Computed values

Compound  System  Method  Remark  Result
non-crystalline Ga-Zn oxide of metal composition Ga:Zn = 5:1  O atom (neighbours Ga at 1.82 Å (which has 4 O), Ga at 1.85 Å (4 O), Zn at 2.05 Å (5 O)), defect-free, quenched sample 2, 1 eV broadening, energy scale calibrated to ZnO's measured peak  r2SCAN with half a core hole  such values missed their lab check; a learned potential made the glass  X-ray absorption onset E_onset at the O K edge (0.25 Mb criterion) 532.83 eV; center of mass of the O K-edge XAS spectrum between 528 and 548 eV 539.01 eV; O K-edge XAS peak position (1st of 2 peaks) 536.9 eV; E_peak (O K-edge XAS, 2nd of 2 peaks) 543.5 eV
a-InGaZnO4 (low density, 5.24 g/cc)  O atom (neighbours In at 2.12 Å (which has 4 O), In at 2.15 Å (5 O), Zn at 2.15 Å (4 O); 2.22 Å from the defect) at an O vacancy (charge +2; the missing O was bonded to 1 In, 1 Ga and 1 Zn; nearest metals In at 1.8 Å, Zn at 2.1 Å, Ga at 2.5 Å, Zn at 2.8 Å and Zn at 3.1 Å), 1 eV broadening, energy scale calibrated to ZnO's measured peak  LAK with a full core hole on r2SCAN geometries  such values missed their lab check; a learned potential made the glass; includes a lasting rearrangement of the glass  X-ray absorption onset E_onset at the O K edge (0.25 Mb criterion) 530.66 eV; center of mass of the O K-edge XAS spectrum between 528 and 548 eV 537.71 eV; O K-edge XAS peak position (1st of 4 peaks) 531.8 eV; E_peak (O K-edge XAS, 2nd of 4 peaks) 533.0 eV; O K-edge absorption peak energy (3rd of 4 peaks) 536.0 eV; E_peak (O K-edge XAS, peak 4 of 4) 539.8 eV